DFT results

formula  symmetry  case  theory  spin-up minus spin-down electron count in the atom's Voronoi cell [electrons]
diamond cubic elemental silicon  -  manganese interstitial, charge +1, spin 2, about C3v symmetry, nucleus: Si with 4 Si at 2.35 to 2.36 Å, 4.53 Å from the atom with the most spin, mean of 6 alike  r²SCAN on HSE06 geometries  0.004
4H-SiC  P63mc  Cu on Si's site, 4H polytype, charge -2, spin 1/2, on the hexagonal site of Si, about Cs symmetry, nucleus: Si with 4 C at 1.81 to 1.91 Å, 3.06 Å from the atom with the most spin, mean of 2 alike  r²SCAN on HSE06 geometries  0.004